Simulation summary

| Crystal | Symmetry | Functional | Remark | Result |
|---|---|---|---|---|
| hexagonal hafnium (10-10) deposited on orthorhombic germanium difluoride (101) | - | r²SCAN+rVV10 | this method failed a lab check: work of separation | ideal work of separation 3.59 J/m² |
| Sc5GeTe5 | C2/m | r²SCAN+rVV10 | - | shear modulus G 40 GPa; Young's modulus of elasticity 99 GPa |
| trigonal barium magnesium niobate (11-20) deposited on cubic zirconia (110) | - | r²SCAN+rVV10 | - | ideal work of separation 1.65 J/m²; shortest nearest-neighbour distance across the interface 2.01 Å; interfacial dipole 0.357 eV |
| Ta3Co on top of a-SiO2 | - | r²SCAN with HSE06 band edges | a learned potential made the glass; doubtful | hole barrier height 5.33 eV |
| cubic niobium (110) contact on monoclinic scandium tantalate (010) | - | r²SCAN+rVV10 with HSE06 band edges | this method failed a lab check: a barrier's change between two metals on one substrate | electron barrier height 1.29 eV; hole barrier height 4.51 eV |
| cubic Co2FeGa (111) deposited on hexagonal tungsten carbide (10-10), coincidence cell 2 | - | r²SCAN+rVV10 | - | ideal work of separation 4.73 J/m²; shortest nearest-neighbour distance across the interface 1.87 Å; work function of the film minus that of the substrate -1.12 eV |
| Be2Pb2AsP3 | C2 | DFT (r2SCAN) | - | formation energy per atom -0.10 eV/atom |
| cubic HoRh (111) deposited on tetragonal trinickel phosphide (110) | - | r²SCAN+rVV10 | - | ideal work of separation 3.02 J/m²; shortest nearest-neighbour distance across the interface 2.26 Å; work function of the film minus that of the substrate -1.00 eV |
| CdBr2 on MoTe2 | - | r²SCAN+rVV10 with HSE06 band edges | this method failed a lab check: barrier for holes | hole barrier from the bottom layer into the top layer 2.83 eV |
| cubic titanium nitride (100) deposited on cubic TaRuSb (100) | - | r²SCAN+rVV10 | this method failed a lab check: work of separation | ideal work of separation 2.12 J/m² |
| hexagonal trititanium aluminide (0001) contact on cubic aluminum arsenide (110) | - | r²SCAN+rVV10 with HSE06 band edges | this method failed a lab check: a barrier's change between two metals on one substrate | electron barrier height 0.664 eV; hole barrier height 1.32 eV |
| cubic ScRh3 (100) deposited on hexagonal copper scandium oxide (11-20) | - | r²SCAN+rVV10 | - | shortest nearest-neighbour distance across the interface 2.09 Å; interfacial dipole 1.49 eV |
| orthorhombic zinc monoarsenide (001) deposited on cubic silicon (100), coincidence cell 3 | - | r²SCAN+rVV10 | - | ideal work of separation 1.29 J/m²; shortest nearest-neighbour distance across the interface 2.31 Å; interfacial dipole -0.336 eV |
| R-3m GeSb2Te4(0001) on Pnma YScO3(110) | - | r²SCAN+rVV10 | - | ideal work of separation 0.351 J/m²; shortest nearest-neighbour distance across the interface 3.09 Å; interfacial dipole 0.364 eV |
| Ti4N | Cmmm | DFT (r2SCAN) | - | atomic volume 14.6 A^3/atom |
| gallium nitride with an a-Hf2La2O7 overlayer | - | dielectric-dependent PBE0 | a learned potential made the glass | calculated insulator band gap 5.77 eV |
| R-3m Bi(0001) on P4/nmm LaOF(101) | - | r²SCAN+rVV10 | this method failed a lab check: work of separation | ideal work of separation 0.311 J/m² |
| orthorhombic hafnium monosilicide (001) deposited on orthorhombic phosphorus pentoxide (100) | - | r²SCAN+rVV10 | - | shortest nearest-neighbour distance across the interface 2.21 Å; interfacial dipole -0.121 eV |
| molybdenum disilicide contact to indium arsenide (100) | - | DFT (r2SCAN) | - | areal energy density of the interface 1.99 J/m² |
| interface of gallium arsenide with In0.25Al0.25Ga0.5As0.0625P0.9375 on a (001) GaAs substrate | - | HSE06 with spin–orbit coupling | - | electron barrier from the first layer into the second layer 0.183 eV; hole barrier from the first layer into the second layer 0.507 eV; calculated band gap E_g of the first layer 1.30 eV; calculated band gap E_g of the second layer 1.99 eV |
| cubic copper (100) deposited on tetragonal calcium hydride chloride (001) | - | r²SCAN+rVV10 | - | shortest nearest-neighbour distance across the interface 2.68 Å; interfacial dipole 0.875 eV |
| I-4 Cu2ZnGeTe4(001) on Fm-3m LiF(100) | - | r²SCAN+rVV10 with HSE06 band edges | - | hole barrier from the film into the substrate 4.78 eV; electron barrier from the substrate into the film -6.68 eV |
| Y2Ni3Si5 | Ibam | DFT (r2SCAN) | - | crystal density 5.52 g/cc; energy relative to the most stable decomposition products -3 meV per atom; crystal binding energy relative to isolated atoms 5.36 eV/atom; total DOS at the Fermi energy 0.25 per eV per atom |
| palladium (111) in contact with zirconia (110) (polar orthorhombic hafnia type) | - | r²SCAN+rVV10 with HSE06 band edges | - | electron barrier height 2.85 eV |
| cubic platinum (100) deposited on tetragonal palladium(II) selenide (001) | - | r²SCAN+rVV10 | - | shortest nearest-neighbour distance across the interface 2.40 Å; interfacial dipole 0.588 eV |
| monoclinic Pt5Se4 (001) deposited on cubic gold (110) | - | r²SCAN+rVV10 | - | ideal work of separation 1.49 J/m²; shortest nearest-neighbour distance across the interface 2.52 Å; work function of the film minus that of the substrate 0.386 eV |
| niobium contact to zinc selenide (001) | - | DFT (r2SCAN) | - | areal energy density of the interface 0.315 J/m² |
| cubic VRh3 (111) contact on rhombohedral manganese titanate (0001) | - | r²SCAN+rVV10 with HSE06 band edges | this method failed a lab check: a barrier's change between two metals on one substrate | electron barrier height 1.03 eV; hole barrier height 2.33 eV |
| C2/m TaAs2(20-1) on Pm-3m ScPd3(110) | - | r²SCAN+rVV10 | - | ideal work of separation 2.74 J/m²; shortest nearest-neighbour distance across the interface 2.32 Å; work function of the film minus that of the substrate 0.887 eV |
| tetragonal indium (101) deposited on cubic hafnium dodecaboride (111), coincidence cell 3 | - | r²SCAN+rVV10 | - | shortest nearest-neighbour distance across the interface 2.52 Å |
| hafnium diselenide/Mo0.75W0.25S2 van der Waals heterostructure | - | r²SCAN+rVV10 with HSE06 band edges | - | electron barrier from the bottom layer into the top layer -0.666 eV |
| Fm-3m Ag(111) on Fm-3m MnS(100) | - | r²SCAN+rVV10 with HSE06 band edges | this method failed a lab check: a barrier's change between two metals on one substrate | electron barrier height 1.40 eV; hole barrier height 1.42 eV |